Simulation summary

the learned potential PET-MAD, at its own relaxed structure and not DFT's run on Hf4Re3Ir2Be3 (space group P6_3/mmc) finished: volume after relaxation with a machine learning potential = 15.39 Å³ per atom, MLIP formation energy (MLIP-relaxed structures) = -0.534 eV/atom, machine-learned force field energy above the hull of competing phases at MLFF-optimised geometries = 113 meV/atom
the learned potential PET-OMATPES, at its own relaxed structure and not DFT's run on LiCoRuO4 (space group Imma) finished: volume after relaxation with a machine learning potential = 9.96 Å³ per atom, MLIP formation energy (MLIP-relaxed structures) = -1.427 eV/atom, machine-learned force field energy above the hull of competing phases at MLFF-optimised geometries = 67 meV/atom
the learned potential PET-MAD, at its own relaxed structure and not DFT's run on Ca2Tc3Rh3B4 (space group P6/mmm) finished: volume after relaxation with a machine learning potential = 13.28 Å³ per atom, MLIP formation energy (MLIP-relaxed structures) = -0.387 eV/atom, machine-learned force field energy above the hull of competing phases at MLFF-optimised geometries = 166 meV/atom
the learned potential PET-OMATPES, at its own relaxed structure and not DFT's run on ReNiSi (space group P-62m) finished: volume after relaxation with a machine learning potential = 12.14 Å³ per atom, MLIP formation energy (MLIP-relaxed structures) = -0.349 eV/atom, machine-learned force field energy above the hull of competing phases at MLFF-optimised geometries = 35 meV/atom
the learned potential PET-OMATPES, at its own relaxed structure and not DFT's run on Mg6Co16Si7 (space group Fm-3m) finished: volume after relaxation with a machine learning potential = 12.00 Å³ per atom, MLIP formation energy (MLIP-relaxed structures) = -0.296 eV/atom, machine-learned force field energy above the hull of competing phases at MLFF-optimised geometries = -32 meV/atom
the learned potential PET-MAD, at its own relaxed structure and not DFT's run on NaIr2O4H (space group P2_1/m) finished: volume after relaxation with a machine learning potential = 10.27 Å³ per atom, MLIP formation energy (MLIP-relaxed structures) = -0.958 eV/atom, machine-learned force field energy above the hull of competing phases at MLFF-optimised geometries = 118 meV/atom
the learned potential PET-OMATPES, at its own relaxed structure and not DFT's run on NiMnC2N2 (space group Cm) finished: volume after relaxation with a machine learning potential = 12.35 Å³ per atom, MLIP formation energy (MLIP-relaxed structures) = 0.146 eV/atom, machine-learned force field energy above the hull of competing phases at MLFF-optimised geometries = 362 meV/atom
the learned potential PET-OMATPES, at its own relaxed structure and not DFT's run on EuWO4I (space group C2/m) finished: volume after relaxation with a machine learning potential = 20.11 Å³ per atom, MLIP formation energy (MLIP-relaxed structures) = -2.418 eV/atom, machine-learned force field energy above the hull of competing phases at MLFF-optimised geometries = -3 meV/atom
the learned potential PET-MAD, at its own relaxed structure and not DFT's run on Sr3Zr2O9 (space group Cmc21) finished: volume after relaxation with a machine learning potential = 13.49 Å³ per atom, MLIP formation energy (MLIP-relaxed structures) = -2.982 eV/atom, machine-learned force field energy above the hull of competing phases at MLFF-optimised geometries = 52 meV/atom
the learned potential PET-OMATPES, at its own relaxed structure and not DFT's run on CoScO2F (space group Pnma) finished: volume after relaxation with a machine learning potential = 11.14 Å³ per atom, MLIP formation energy (MLIP-relaxed structures) = -2.751 eV/atom, machine-learned force field energy above the hull of competing phases at MLFF-optimised geometries = 151 meV/atom
the learned potential PET-MAD, at its own relaxed structure and not DFT's run on Li2Cu2MgO4 (space group C2/m) finished: volume after relaxation with a machine learning potential = 9.35 Å³ per atom, MLIP formation energy (MLIP-relaxed structures) = -1.570 eV/atom, machine-learned force field energy above the hull of competing phases at MLFF-optimised geometries = 109 meV/atom
the learned potential PET-MAD, at its own relaxed structure and not DFT's run on KLaMgSb2 (space group P21/m) finished: volume after relaxation with a machine learning potential = 33.68 Å³ per atom, MLIP formation energy (MLIP-relaxed structures) = -0.892 eV/atom, machine-learned force field energy above the hull of competing phases at MLFF-optimised geometries = 168 meV/atom
the learned potential PET-OMATPES, at its own relaxed structure and not DFT's run on Mn8O9 (space group P-31m) finished: volume after relaxation with a machine learning potential = 10.94 Å³ per atom, MLIP formation energy (MLIP-relaxed structures) = -1.950 eV/atom, machine-learned force field energy above the hull of competing phases at MLFF-optimised geometries = 31 meV/atom
the learned potential PET-MAD, at its own relaxed structure and not DFT's run on Ba2Rh3In (space group R-3m) finished: volume after relaxation with a machine learning potential = 22.06 Å³ per atom, MLIP formation energy (MLIP-relaxed structures) = -0.343 eV/atom, machine-learned force field energy above the hull of competing phases at MLFF-optimised geometries = 44 meV/atom
the learned potential PET-OMATPES, at its own relaxed structure and not DFT's run on Ca3MgCo2Ni6 (space group R3m) finished: volume after relaxation with a machine learning potential = 14.77 Å³ per atom, MLIP formation energy (MLIP-relaxed structures) = -0.066 eV/atom, machine-learned force field energy above the hull of competing phases at MLFF-optimised geometries = 45 meV/atom
the learned potential PET-OMATPES, at its own relaxed structure and not DFT's run on ThNi2As2 (space group P4/nmm) finished: volume after relaxation with a machine learning potential = 16.61 Å³ per atom, MLIP formation energy (MLIP-relaxed structures) = -0.891 eV/atom, machine-learned force field energy above the hull of competing phases at MLFF-optimised geometries = 13 meV/atom
the learned potential PET-MAD, at its own relaxed structure and not DFT's run on K2CuTeO5 (space group P4/mmm) finished: volume after relaxation with a machine learning potential = 13.32 Å³ per atom, MLIP formation energy (MLIP-relaxed structures) = -1.211 eV/atom, machine-learned force field energy above the hull of competing phases at MLFF-optimised geometries = 143 meV/atom
the learned potential PET-OMATPES, at its own relaxed structure and not DFT's run on KV2SiO6 (space group C2) finished: volume after relaxation with a machine learning potential = 12.21 Å³ per atom, MLIP formation energy (MLIP-relaxed structures) = -2.657 eV/atom, machine-learned force field energy above the hull of competing phases at MLFF-optimised geometries = 29 meV/atom
the learned potential PET-OMATPES, at its own relaxed structure and not DFT's run on CsNp2O7 (space group P4/mmm) finished: volume after relaxation with a machine learning potential = 18.21 Å³ per atom, MLIP formation energy (MLIP-relaxed structures) = -2.727 eV/atom, machine-learned force field energy above the hull of competing phases at MLFF-optimised geometries = 55 meV/atom
the learned potential PET-MAD, at its own relaxed structure and not DFT's run on Rh2Ir2B (space group P3m1) finished: volume after relaxation with a machine learning potential = 12.62 Å³ per atom, MLIP formation energy (MLIP-relaxed structures) = -0.142 eV/atom, machine-learned force field energy above the hull of competing phases at MLFF-optimised geometries = 64 meV/atom
the learned potential PET-MAD, at its own relaxed structure and not DFT's run on Rh2Pt7Pb (space group I4/mmm) finished: volume after relaxation with a machine learning potential = 15.83 Å³ per atom, MLIP formation energy (MLIP-relaxed structures) = -0.046 eV/atom, machine-learned force field energy above the hull of competing phases at MLFF-optimised geometries = 58 meV/atom
the learned potential PET-OMATPES, at its own relaxed structure and not DFT's run on Rb3Mn4F12 (space group P4/mmm) finished: volume after relaxation with a machine learning potential = 15.00 Å³ per atom, MLIP formation energy (MLIP-relaxed structures) = -3.027 eV/atom, machine-learned force field energy above the hull of competing phases at MLFF-optimised geometries = 10 meV/atom
the learned potential PET-OMATPES, at its own relaxed structure and not DFT's run on SrV2F6 (space group P-31m) finished: volume after relaxation with a machine learning potential = 14.82 Å³ per atom, MLIP formation energy (MLIP-relaxed structures) = -3.414 eV/atom, machine-learned force field energy above the hull of competing phases at MLFF-optimised geometries = 24 meV/atom
the learned potential PET-MAD, at its own relaxed structure and not DFT's run on ScHfTe (space group P4/nmm) finished: volume after relaxation with a machine learning potential = 22.56 Å³ per atom, MLIP formation energy (MLIP-relaxed structures) = -0.731 eV/atom, machine-learned force field energy above the hull of competing phases at MLFF-optimised geometries = 177 meV/atom